Simulation summary

RPBE run on α-quartz SiO2 (space group P3221) (remark: doubtful: it includes the strain energy of another functional's geometry) finished: relative energy vs. the C2221 polymorph = 16.68 meV per atom
GGA-PBEsol run on rutile O2Sn finished: relative energy vs. the C2221 polymorph = -452.5 meV per atom